First-principles data

The (10-10) surface of UCuGa in P63/mmc (15.8 Å film) was studied in LDA, where its work function equals 4.8 eV.
The (110) surface plane of ScHfP2 in #141 (slab thickness = 9.2 Å) was studied in HSE06, where its work function equals 3.7 eV.
The (010) surface plane of PtNi3 in #12 (slab thickness = 7.8 Å) was studied in PBEsol, where its work function equals 4.8 eV.
Within LDA, a (0001) film of Rh2Pd3 (about 11 Å thick ({111} on the underlying cubic axes), with Cu for the outermost Rh) is found to have a work function of 5.1 eV.
The (001) surface plane of TiCuSb in #139 (slab thickness = 6.7 Å) was studied in PBEsol, where its work function equals 3.7 eV.
The (100) surface plane of HfTi2Ga2 in #127 (slab thickness = 10.8 Å) was studied in PBEsol, where its work function equals 4.0 eV.
Within HISS, the (100) surface plane of TlSe-type In0.5Ga0.5Se in #140 (slab thickness = 12.2 Å) is found to have a work function of 5.5 eV.
Within r²SCAN-L, a thin (010)-oriented layer of ordered CaGa1.5Al0.5 (thickness: approx. 9 Å, indexing: ordered cell) is found to have a work function of 3.7 eV.
Within PBEsol, the (0001) surface plane of TiGe2 in #180 (slab thickness = 11.3 Å) is found to have a work function of 4.1 eV.
Within LDA, the (001) surface plane of tetragonal rutile VO2 (slab thickness = 5.6 Å) (remark: doubtful: the result may owe much to the strain of another method's geometry) is found to have a work function of 4.9 eV. Experiment gives VO2 (P21/c) a work function of 4.81 eV.
The (100) surface of Sr2FeMoO6 in I4/m (11.0 Å film) was studied in PBEsol, where its work function equals 4.2 eV.
The (001) surface of Mn2Fe in C2/c (9.8 Å film) was studied in r2SCAN, where its work function equals 5.0 eV.
Within N12-SX, the (001) surface plane of IrSb2 in #14 (slab thickness = 12.2 Å) is found to have a work function of 4.4 eV.
Within optPBE-vdW, a thin (101)-oriented layer of VCu2 (approximately 10 Å thick, {331} in cubic notation) is found to have a work function of 4.7 eV.
Within HSE06, the (010) surface plane of Ca2NiCuSn4 in #38 (slab thickness = 4.4 Å) (remark: doubtful) is found to have a work function of 3.6 eV.
Within r2SCAN, the (001) surface plane of Ta6Cr5Mn in #71 (slab thickness = 6.5 Å) is found to have a work function of 4.7 eV.